Simulation summary

Al1 C1 Fe2 Ru1 (P4/mmm, tetragonal)
functional: HSE06
remark: doubtful: it includes the strain energy of another functional's geometry
ΔEf: 0.0 eV per atom

monoclinic Cu2SiS3 (Cc, monoclinic), [100]–[010] shear strain: +5.4%
functional: r²SCAN
effective mass of electrons: 0.27 m0